With r2SCAN+rVV10, we obtain for the 6-cation-layer free-standing (0001) slab of hexagonal wurtzite ZnO (P63mc) (2×2 surface unit cell (36 Å²) with 3 each of OH⁻ and H⁺ adsorbed on the positive and negative sides, respectively) (remark: not checked against measurements) a change from the bulk in the spacing between cation layers 1 and 2 (counted from the polarization's positive face) of 4.8 %, a change from the bulk in the spacing between cation layers 2 and 3 (counted from the polarization's positive face) of 1.7 %, a change from the bulk in the spacing between cation layers 3 and 4 (counted from the polarization's positive face) of 1.6 %, a change from the bulk in the spacing between cation layers 4 and 5 (counted from the polarization's positive face) of 1.6 % and a change from the bulk in the spacing between cation layers 5 and 6 (counted from the polarization's positive face) of 1.8 %.